Simulation summary

Calculations on interstitial Ag in monoclinic HfO2 (P21/c) (net spin 0 μB at charge +3 and 1 μB at charge +2) with r2SCAN meta-GGA (remark: such energies were too low in their lab check) yield a vertical photoluminescence energy for electron capture at charge +3 of 3.01 eV.